Q: What does HSEsol give for a substitutional Bi impurity at the Sb site in Mg8LaSb6 (#148) (1 in 12)?
A: The density of states within about 0.4 eV of the Fermi energy is 0.182 states/eV per atom.

Task: estimate the LDA result for Ta2CrMn3 (R-3m).
Answer: density of states within about 0.4 eV of the Fermi energy 1.359 states/eV per atom, spin polarisation near the Fermi level 7.03 % and highest spin magnetic moment among all atomic sites 0.819 μ_B

Q: What does PBEsol give for a neutral Au-on-Pt antisite defect (site 1 of 3) in Pt5AuZn2 (#55) (32-atom cell)?
A: The density of states within about 0.4 eV of the Fermi energy is 0.711 states/eV per atom.

Task: estimate the HSE06 result for a neutral Ag-on-Mg antisite defect in Ca4MgAg3 (#123) (32-atom cell).
Answer: density of states within about 0.4 eV of the Fermi energy 0.616 states/eV per atom

Q: What does MS-B86bl give for a neutral Sr-site vacancy in ordered SrPd2Ga1.5Al0.5 (#115) (40-atom cell)?
A: The density of states within about 0.4 eV of the Fermi energy is 0.492 states/eV per atom.

Task: estimate the optB86b-vdW result for a neutral V vacancy in V4PS8 (F-43m) (26-atom cell).
Answer: density of states within about 0.4 eV of the Fermi energy 0.549 states/eV per atom, spin polarisation near the Fermi level -10.17 %, net magnetic moment of the simulation cell (spin only) 2.932 μ_B and highest spin magnetic moment among all atomic sites 0.594 μ_B

Q: What does AM05 give for ordered TiTa0.75Nb0.25C2 (#12)?
A: The density of states within about 0.4 eV of the Fermi energy is 0.306 states/eV per atom.

Q: What does r2SCAN+rVV10 give for Ge substituting for Cd in CdO (Fm-3m) (1 in 16)?
A: The density of states within about 0.4 eV of the Fermi energy is 0.061 states/eV per atom.